Calculated properties

According to LAK on r2SCAN geometries, BAs (F-43m) with Be on 3.12% of the B sites (1.1×10²¹ cm⁻³) (periodic array of neutral dopants, at the undoped r2SCAN lattice, no spin-orbit coupling) (remark: the same calculation in HSE06 missed its lab check) has a calculated band gap change of the undoped host at the same hole concentration in a jellium background of 0.018 eV, an optical effective mass for the same hole doping modelled by a uniform neutralising background instead of dopants of 0.358 mₑ and an unscreened free-carrier plasma energy of the dopant-free host under p-type jellium doping to the same carrier concentration of 2.10 eV.
According to G0W0@ωB97X-D3(BJ)//ωB97X-D3(BJ), gaseous GaCl3(PMe3) (name: trichloro(trimethylphosphine)gallium) (remark: not checked against measurements) has a binding energy of occupied level 2, counted from the highest, with levels of like energy grouped of 10.8 eV, a binding energy of occupied level 3, counted from the highest, with levels of like energy grouped of 11.0 eV, a binding energy of occupied level 4, counted from the highest, with levels of like energy grouped of 11.2 eV, a binding energy of occupied level 5, counted from the highest, with levels of like energy grouped of 12.2 eV, a binding energy of occupied level 6, counted from the highest, with levels of like energy grouped of 12.4 eV and a binding energy of occupied level 7, counted from the highest, with levels of like energy grouped of 13.4 eV.
At the RPBE//rev-vdW-DF2 level, CH3O adsorbed on Ru(0001) already carrying 9.8 CO adsorbates per square nanometre (1.02 nm² surface supercell) (remark: the same calculation in rev-vdW-DF2 missed its lab check on clean surfaces) shows a formation energy w.r.t. CH4(g) + H2O(g) + H2(g) of 1.47 eV and an adsorption energy relative to that on the clean surface (positive = destabilized) of 0.29 eV.
At the LAK on r2SCAN geometries level, a Ga atom (bonded to 4 O and 1 H; to 4 O without the defect; 1.99 Å from the defect) at an O vacancy holding one H (charge +1; as H on metal; the missing O was bonded to 2 Ga and 1 Zn; nearest metals Ga at 1.6 Å, Zn at 2.4 Å, Ga at 2.4 Å, Ga at 3.1 Å and Ga at 3.1 Å) in amorphous Ga-Zn-O with Ga:Zn = 2:1 (remark: such values missed their lab check; a learned potential made the glass) shows a nuclear quadrupole coupling constant C_Q of ⁷¹Ga of 28.3 MHz.
According to LAK on r2SCAN geometries, an O atom (neighbours Ga at 1.87 Å (which has 4 O), Ga at 1.93 Å (6 O), Ga at 1.94 Å (3 O); 2.72 Å from the defect) at an O vacancy with one H 3.0 Å away (charge -1; as H on metal; the missing O was bonded to 3 Ga; the metals nearest to the vacant site are Ga at 1.5 Å, Ga at 1.8 Å, Ga at 2.3 Å, Ga at 3.2 Å and Ga at 3.5 Å) in amorphous Ga2O3 (remark: such values missed their lab check; a learned potential made the glass; metals trap two of the electrons) has a C_Q (e²qQ/h) of ¹⁷O of 6.07 MHz and a quadrupolar asymmetry of 0.27.
At the rev-vdW-DF2 level, the reaction NiCp(NO)* → Ni(cyclo[CCHCHCHCH])(NO)* + H* on Al/Ni-terminated NiAl(110) precovered with 22.4 Ni per nm² (0.94 nm² surface supercell) (remark: the surface itself rearranges; the layer rearranges into a higher form than its reference, and a lower one may exist) shows a TS C···H distance (bond cleavage) of 1.89 angstrom, a transition-state imaginary-mode wavenumber with immobile slab atoms, sign dropped of 492 cm^-1, a net Bader charge of the adsorbate at the transition state of -0.59 e and a ZPE(TS) − ZPE(reactant state) of -0.14 eV.
At the harmonic transition-state theory on optB88-vdW//rev-vdW-DF2 level, CH3CH(CH3)NCHCH3(a) → CH3CH(CH3)NCCH3(a) + H(a) on CoSi2(110)-Co/Si (remark: the same calculation in rev-vdW-DF2 missed its lab check on barriers) shows a log10 of the forward rate constant in s⁻¹ at 200 °C of 8.6, a log10 of the forward rate constant in s⁻¹ at 300 °C of 9.4, a log10 of the forward rate constant in s⁻¹ at 400 °C of 10.0, a base-10 logarithm of the per-site reverse rate constant in s⁻¹ at 300 °C and unit coverages of 8.3 and a log10 of the reactive sticking coefficient at 300 °C of 0.0.
According to PBEsol on r2SCAN geometries, W-site Sb in amorphous W39Si23N38 (averaged over sites) (remark: not checked against measurements; a learned potential made the glass; some hops differ from the host atom's; sites were chosen for an easy hop of the host's atom) has a defect-pair binding energy with a neighbouring V_W (positive: attractive, negative: repulsive) of 0.48 eV and a difference in vacancy-mediated diffusion activation energy from W self-diffusion, taken as barrier difference less vacancy binding energy of -1.07 eV.
At the DD-PBE0 level, a-In-Al-Zn-O (In:Al:Zn = 3:1:2) containing an H_i defect (154-atom supercell, sample 6, E_F at the CBM, referenced to ½H2) (remark: a learned potential made the glass; not checked against measurements) shows a site-minimum formation energy, charge +1 of -0.58 eV and a minimum E_form over sites (q = -1, non-hydride structures omitted at q = -1) of 0.30 eV.
At the r²SCAN level, an O atom (bonded to 3 In and 1 Ga; 2.61 Å from the defect) at an O vacancy holding one H (charge -1; as H on metal; the missing O was bonded to 2 In and 1 Ga; nearest metals In at 2.0 Å, In at 2.1 Å, Ga at 2.1 Å, Zn at 2.7 Å and Zn at 3.2 Å) in amorphous In-Ga-Zn-O (In:Ga:Zn = 2:1:1) (remark: such values missed their lab check; a learned potential made the glass; it may ionize in a larger cell; metals trap two of the electrons, and in HSE06 such forms are almost never as stable as charge +1) shows a C_Q (e²qQ/h) of ¹⁷O of -3.73 MHz and a quadrupolar asymmetry of 0.73.
According to PBEsol on HSE06 geometries, Mo replacing Zr in monoclinic zirconium dioxide (charge +1, spin 1/2, about C1 symmetry, nucleus: Zr with 7 O at 2.03 to 2.28 Å, 3.32 Å from the atom with the most spin) (remark: hardly checked against measurements for such a metal; the isotropic part is numerically unsure by about 3 MHz; the isotropic part lacks core polarization) has an a_iso(⁹¹Zr) of -6.22 MHz.
At the HSE06 level, O interstitial near the amorphous HfO2/amorphous Al2O3 interface (amorphous Al2O3 layer, 5.1 Å away from interface 2, bonded to 2 oxygen when the charge is +2 and to 3 aluminum when it is -2, Fermi level at the top of the valence band of amorphous HfO2, with respect to O2 molecules) (remark: one site in one model; includes a wider rearrangement of the stack; the defect moves or rebonds away from this site; not converged with the cell's size; not checked against measurements) shows a formation energy of the defect with charge q = -2 of 3.66 eV.
At the r²SCAN level, ZnTe (space group F-43m) doped with Ga to 1.1×10²¹ cm⁻³ (6.25% substitution of Zn) (without spin-orbit coupling, r2SCAN+rVV10 cell size and shape kept as before doping, periodically spaced neutral dopants) (remark: not checked against measurements; its carriers are neither clearly free nor bound) shows an energy of the L valley above the CBM (undoped) of 0.355 eV.
According to r²SCAN, cleavage through a sheet of interstitial Li in the (111) plane of carbon (C) (space group Fd-3m) (Li coverage 4.56 atoms nm⁻² or 1 per 4 primitive 1×1 cells, no net cell charge, cleavage through a 1.54 Å interlayer gap) has a decohesion energy without relaxation at a separation of 0.25 Å beyond the equilibrium interplanar spacing of 0.723 J/m^2, a decohesion energy without relaxation at a separation of 0.45 Å beyond the equilibrium interplanar spacing of 1.641 J/m^2, a decohesion energy without relaxation at a separation of 0.53 Å beyond the equilibrium interplanar spacing of 2.104 J/m^2, a decohesion energy without relaxation at a separation of 0.65 Å beyond the equilibrium interplanar spacing of 2.795 J/m^2, a decohesion energy without relaxation at a separation of 0.9 Å beyond the equilibrium interplanar spacing of 4.095 J/m^2 and a decohesion energy without relaxation at a separation of 1.4 Å beyond the equilibrium interplanar spacing of 5.381 J/m^2.
At the PBE0-D3(BJ)//ωB97X-D3(BJ) level, the gas-phase dissociative electron attachment e⁻ + SbCl2(NEt2) → SbCl(NEt2) + Cl⁻ (remark: not checked against measurements) shows a thermochemical threshold E_th(0 K) of -0.04 eV.
According to LAK on r2SCAN geometries, a Zn atom (bonded to 5 O at 1.94 to 2.15 Å) in amorphous In-Ga-Zn-O (In:Ga:Zn = 3:1:1) (defect-free, melt-quenched sample 8) (remark: such values missed their lab check; a learned potential made the glass) has a C_Q (e²qQ/h) of ⁶⁷Zn of 17.3 MHz.